Simulation summary

When AlBN₂ [Imm2] (+1.6% uniaxial strain parallel to [010]) is calculated with LDA, the computed energy gap is 2.24 eV.

We ran PBE on ZnFeNiO₄ [Imma] and found that its computed energy gap is 0.00 eV.

When 2H-SnS₂ (uniaxial strain ∥ [112̄0]: -3%, transverse dimensions constant) is calculated with GW (G0W0 from PBE), the computed energy gap is 1.94 eV. When unstrained SnS2 (hexagonal, P-3m1) is measured, the band gap is 2.22 eV (300 K).

When TeCrO₆ [Pm] is calculated with HSEsol, the computed energy gap is 2.28 eV.